Compound	Case	Theory	Remark	Smallest pseudocubic lattice constant [Å]	Middle pseudocubic lattice parameter [Å]	Length of the longest pseudocubic cell edge [Å]
P42/nmc-phase Hf₀.₅Zr₀.₅O₂ with 3.12% O-site vacancies left uncompensated	clamped to the polar phase's (111) plane at +2% biaxial strain, in its own lowest orientation, one quasi-random Hf16Zr16O62 cell	LDA	not checked against measurements; the tetragonal cell is distorted, and is tetragonal only on average	5.039	5.051	5.151
t-phase ZrO₂ (P42/nmc) with 12.5% Sb (cation-site basis) and 3.12% compensating O vacancies (O-site basis)	stress-free, one quasi-random Zr28Sb4O62 cell	r2SCAN+rVV10	not checked against measurements; the tetragonal cell is distorted, and is tetragonal only on average	5.095	5.131	5.249
vacancy-compensated Al-doped Pca2₁ ZrO₂, Al on 6.25% of cation sites and vacancies on 1.56% of O sites	clamped to the polar phase's (111) plane at -1% biaxial strain, in its own lowest orientation, one quasi-random Zr30Al2O63 cell	PBEsol	not checked against measurements; the best-oriented polar phase is strongly distorted	5.026	5.037	5.226
P21/c monoclinic Hf₀.₅Zr₀.₅O₂ with cation-site La (3.12%) and anion-site F (1.56%)	stress-free, one quasi-random Zr16Hf15LaO63F cell	LDA	not checked against measurements	5.092	5.178	5.241